Simulation summary

At the PET-OMAD-S (machine-learned potential) level, the Sc₄AsS₃(100) surface [I4/mmm] (thickness t = 10.4 Å) shows a γ_surf of 0.63 J/m2.
At the PBEsol level, the (010) surface of KCNSe [Pbcm] (13.4 Å film) shows a γ_surf of 0.18 J/m2.
According to LDA, the Cs₂GeBr₆(111) surface [Fm-3m] (thickness t = 12.3 Å) (remark: doubtful: it includes the strain energy of another functional's geometry) has a γ_surf of 0.11 J/m2.
According to PBEsol, the (010) surface of HfVO4 [P2/c] (15.3 Å film) has a γ_surf of 0.86 J/m2.
At the HSE12s level, a (001)-oriented surface of Au-Ag-Cu compound Au₆Ag₅Cu [Immm] (thickness t = 6.1 Å) (remark: doubtful: it includes the strain energy of another functional's geometry) shows a γ_surf of 0.89 J/m2.
At the PBEsol level, a (001)-oriented surface of Cr-Ni compound Cr₄Ni [Fmmm] (thickness t = 9.9 Å) shows a γ_surf of 3.58 J/m2.
Experiment gives GaP (zinc-blende, F-43m) a surface energy of 1.9 J/m² ((110) face). According to rSCAN, the (001) surface of rock-salt GaP [Fm-3m] (5.1 Å film) (remark: doubtful: it includes the strain energy of another functional's geometry) has a γ_surf of 0.43 J/m2.
At the r2SCAN level, a (100)-oriented surface of La₃Mn₂N₅ (lanthanum manganese nitride) [Immm] (thickness t = 5.4 Å) (remark: not the ground state; doubtful: the cell's symmetry or starting geometry may have kept it from a lower structure) shows a γ_surf of 1.67 J/m2.
At the r2SCAN level, a (100)-oriented surface of Nb-Ru-Ni-Al compound NbRuNiAl [I-4m2] (thickness t = 4.0 Å) shows a γ_surf of 2.32 J/m2.
At the r2SCAN+rVV10 level, the (100) surface of AuSn [Pnma] (4.3 Å film) shows a γ_surf of 0.81 J/m2.
According to r2SCAN+rVV10, the hexagonal perovskite RbCoCl₃(11-20) surface [P6₃/mmc] (thickness t = 13.8 Å) (remark: doubtful: it includes the strain energy of another functional's geometry) has a γ_surf of 0.22 J/m2.
At the r2SCAN level, a (010)-oriented surface of Ce-Ni-Sn compound Ce₂Ni₂Sn [Immm] (thickness t = 11.5 Å) (remark: doubtful: it includes the strain energy of another functional's geometry) shows a γ_surf of 1.04 J/m2.